Calculated properties

- clean m-ZrO2(-111), Br atom (bonded to 2 Zr of the surface) of reacted Br2 (split into Br (on Zr) and Br (on O and Zr)), coverage = 0.75/nm2: PBEsol ΔSCF on r²SCAN+rVV10 geometries (remark: not checked against measurements; other products may be lower) ΔBE(Br 3d5/2) vs. Br bonded to Br in Br2(g) -3.89 eV
- hydroxylated β-Ga2O3(010) surface with 5.8 terminal and 5.8 bridging OH groups per nm², Br atom (bonded to Ga of the surface; accepting 3 H bonds from O) of reacted HBr (split into Br (on Ga) and H (on O)), coverage = 0.73/nm2: r²SCAN ΔSCF on r²SCAN+rVV10 geometries (remark: not checked against measurements; other products may be lower) Br 3d5/2 binding energy shift relative to Br bonded to H in gas-phase HBr -3.68 eV, Br 3d5/2 CLS in the initial-state approximation, relative to Br bonded to H in isolated HBr molecules -1.39 eV, screening contribution to the Br 3d5/2 binding energy shift with respect to Br bound to H in gaseous HBr -2.29 eV